compound, system, theory, remark, result
amorphous In-Ga-Zn oxide (In:Ga:Zn = 1:4:1), "O atom (bonded to 3 Ga; 2.88 Å from the defect) at an O vacancy holding one H (charge +1; as H on metal; the missing O was bonded to 3 Ga; nearest metals Ga at 1.7 Å, Ga at 1.9 Å, Ga at 2.4 Å, Ga at 3.6 Å and Ga at 3.8 Å)", HSE06 on r2SCAN geometries, such values missed their lab check; a learned potential made the glass, C_Q (e²qQ/h) of ¹⁷O 5.05 MHz
amorphous indium zinc oxide with an atomic In:Zn ratio of 1:2, "O atom (bonded to 2 In and 2 Zn at 1.97 to 2.28 Å), non-defective cell, melt-quench realization 5", r²SCAN, such values missed their lab check; a learned potential made the glass, C_Q (e²qQ/h) of ¹⁷O -3.24 MHz; quadrupole asymmetry parameter η 0.64
amorphous In-Ga-Zn-O (In:Ga:Zn = 3:1:1), "O atom (bonded to 4 In at 2.09 to 2.28 Å), non-defective cell, melt-quench realization 5", HSE06 on r2SCAN geometries, such values missed their lab check; a learned potential made the glass, C_Q (e²qQ/h) of ¹⁷O -1.40 MHz
amorphous indium gallium oxide with an atomic In:Ga ratio of 1:2, "O atom (bonded to 1 In and 2 Ga at 1.88 to 2.06 Å), non-defective cell, melt-quench realization 8", HSE06 on r2SCAN geometries, such values missed their lab check; a learned potential made the glass, C_Q (e²qQ/h) of ¹⁷O 5.86 MHz
amorphous In-Ga-Zn-O (In:Ga:Zn = 1:2:1), "O atom (bonded to 1 In, 1 Ga and 1 Zn; 3.05 Å from the defect) at an O vacancy holding one H (charge +1; as H on metal; the missing O was bonded to 2 In and 1 Ga; nearest metals Ga at 1.9 Å, In at 2.3 Å, In at 2.3 Å, Zn at 3.0 Å and In at 3.7 Å)", LAK on r2SCAN geometries, such values missed their lab check; a learned potential made the glass, C_Q (e²qQ/h) of ¹⁷O 5.17 MHz
amorphous gallium zinc oxide with an atomic Ga:Zn ratio of 5:1, "O atom (bonded to 3 Ga; 2.44 Å from the defect) at interstitial H (charge -1; as H on metal; nearest metals Ga at 1.7 Å, Ga at 1.8 Å, Ga at 2.8 Å, Ga at 3.0 Å and Ga at 3.6 Å)", r²SCAN, such values missed their lab check; a learned potential made the glass; usually not the lowest form at this charge; includes a lasting rearrangement of the glass, C_Q (e²qQ/h) of ¹⁷O 5.27 MHz; quadrupole asymmetry parameter η 0.15
amorphous In-Ga-Zn oxide (In:Ga:Zn = 2:3:1), "O atom (bonded to 3 Ga at 1.86 to 1.93 Å), defect-free, quenched sample 4", r²SCAN, such values missed their lab check; a learned potential made the glass, C_Q (e²qQ/h) of ¹⁷O 5.84 MHz; quadrupole asymmetry parameter η 0.21
amorphous In-Ga-Zn-O (In:Ga:Zn = 2:1:3), "O atom (bonded to 2 In, 1 Ga and 1 Zn; 3.82 Å from the defect) at interstitial H (charge +1; as a hydroxyl; nearest metals Zn at 2.4 Å, In at 2.7 Å, In at 2.7 Å, Zn at 2.9 Å and Zn at 3.0 Å)", r²SCAN, "such values missed their lab check; a learned potential made the glass; the sign means little, as η is near 1", C_Q (e²qQ/h) of ¹⁷O 2.07 MHz; quadrupole asymmetry parameter η 0.92
amorphous In-Ga-Zn-O (In:Ga:Zn = 1:3:2), "O atom (bonded to 1 In, 1 Ga and 2 Zn; 2.92 Å from the defect) at an O vacancy holding one H (charge +1; as H on metal; the missing O was bonded to 2 Ga and 1 Zn; nearest metals Ga at 1.8 Å, Ga at 1.9 Å, Zn at 2.2 Å, Ga at 2.9 Å and Zn at 3.4 Å)", LAK on r2SCAN geometries, such values missed their lab check; a learned potential made the glass, C_Q (e²qQ/h) of ¹⁷O -2.58 MHz
amorphous In-Ga-Zn-O (In:Ga:Zn = 2:1:2), "O atom (bonded to 4 In; 3.30 Å from the defect) at an O vacancy holding one H (charge -1; as H on metal; the missing O was bonded to 1 In, 1 Ga and 1 Zn; nearest metals Ga at 1.8 Å, Zn at 1.9 Å, Zn at 2.5 Å, In at 2.7 Å and Ga at 3.6 Å)", LAK on r2SCAN geometries, "such values missed their lab check; a learned potential made the glass; it may ionize in a larger cell; metals trap two of the electrons, and in HSE06 such forms are almost never as stable as charge +1", C_Q (e²qQ/h) of ¹⁷O -2.36 MHz
amorphous In-Ga oxide (In:Ga = 2:1), "O atom (bonded to 3 In and 1 Ga; 3.90 Å from the defect) at interstitial H (charge -1; as H on metal; nearest metals In at 1.8 Å, In at 2.0 Å, In at 3.0 Å, In at 3.4 Å and Ga at 3.5 Å)", r²SCAN, such values missed their lab check; a learned potential made the glass; usually not the lowest form at this charge; includes a lasting rearrangement of the glass, C_Q (e²qQ/h) of ¹⁷O -3.18 MHz; quadrupole asymmetry parameter η 0.38
amorphous indium gallium oxide with an atomic In:Ga ratio of 1:1, "O atom (bonded to 2 In and 2 Ga at 1.89 to 2.22 Å), non-defective cell, melt-quench realization 7", HSE06 on r2SCAN geometries, such values missed their lab check; a learned potential made the glass, C_Q (e²qQ/h) of ¹⁷O -1.82 MHz